Compound	Space group	System	Functional	Remark	Result
4H-CSi	-	vanadium replacing silicon neighboring a carbon-site vacancy, 4H polytype, charge +1, spin 1, on the hexagonal site of C and the hexagonal site of Si, about C3v symmetry	PBEsol on HSE06 geometries	-	total spin population on the C atoms 0.17 electrons; total spin population on the Si atoms 0.34 electrons; total spin population on the V atoms 1.49 electrons
C	Fd-3m	substitutional sulfur, net charge -1, spin state S = 1/2, defect symmetry ~C2v	DFT-HSE06	probably depends on the cell's size	total spin population on the C atoms 0.73 electrons; total spin population on the S atoms 0.27 electrons